Computed values

Task: estimate the HSE06 result for orthorhombic Zr3Rh2PdAlIn2 (No. 38) (-1% biaxial strain in the (001) plane).
Answer: DOS within ~0.2 eV of EF 0.348 states/eV per atom, strain energy per atom 2.382 meV per atom and average in-plane stress (tensile positive) -2.052 GPa

Task: estimate the HISS result for tetragonal TiNb2Al (No. 131) (on the lattice of TiNb2Sn).
Answer: DOS within ~0.2 eV of EF 0.998 states/eV per atom

Q: What does PBEsol give for monoclinic CrPtPdNi (No. 10) (remark: not the ground state)?
A: The DOS within ~0.2 eV of EF is 1.343 states/eV per atom, the average band velocity magnitude at EF is 2.700 10⁵ m/s, the electron spin polarization in an energy window around EF is 36.94 % and the largest on-site spin moment is 2.728 μ_B.

Q: What does r2SCAN give for tetragonal ScCo2Al5 (No. 139)?
A: The DOS within ~0.2 eV of EF is 0.477 states/eV per atom.